Computed values

crystal  symmetry  system  theory  remark  result
gallium aluminum nitride (Ga3AlN4)  P3m1, no. 156  -  r²SCAN  -  electron band mass 0.22 m0
cadmium mercury zinc selenide (CdHg2Zn2Se5)  R3m, no. 160  -  Stillinger-Weber (force field)  -  atomic volume 25.7 Å³/atom
rubidium potassium mercury antimonide (Rb3K2HgSb2)  R-3m, no. 166  -  r²SCAN  -  calculated band-gap energy 0.00 eV
CdTlN3O6  R3, no. 146  -  mTASK  -  electron band mass 2.99 m0
C12H14N4O6Zn  P-1, no. 2  -  HSE06+D3(BJ)  doubtful  hole effective mass (harmonic mean over directions) 2.821 m0
cobalt nickel boride (CoNiB)  Aem2, no. 39  +1.5% biaxial strain in the (100) plane, other dimensions held  GGA-PBEsol  -  N(E) within ~0.4 eV of E_F 1.034 states/eV per atom; spin polarisation in the vicinity of the Fermi level -29.31 %; largest on-site spin moment 0.729 Bohr magnetons; strain energy per atom 7.357 meV per atom; mean in-plane normal stress in the tension-positive convention 8.976 GPa
InGa2  I4/mmm  +1% uniaxial strain along [100]  PET-MAD-S 1.6 (machine-learned potential)  -  atomic volume 20.7 Å³/atom
Rb2MoOCl5  I4mm, no. 107  -  HSE  -  largest on-site spin moment 0.388 Bohr magnetons